Within r2SCAN meta-GGA, FeCo (space group Imma) is found to have a formation energy per atom of -0.17 eV per atom.

Within r2SCAN meta-GGA, rhombohedral YMg₃Ni₇Rh (space group R3m, #160) is found to have a formation energy per atom of -0.27 eV per atom.